Task: estimate the PET-MAD-S 1.6 (machine-learned potential) result for CdZnO₂ (P3m1) ((0001)-plane biaxial strain: +4.5%).
Answer: energy difference ΔE with respect to the unstrained lattice 21.94 meV per atom and average of the two in-plane principal stresses (tension taken as positive) 5.287 GPa

Task: estimate the DFT (PBE) result for LaBiFe₂O₆ (R3) (+2% biaxial strain in (0001), no Poisson relaxation) (remark: doubtful).
Answer: energy difference ΔE with respect to the unstrained lattice 9.658 meV per atom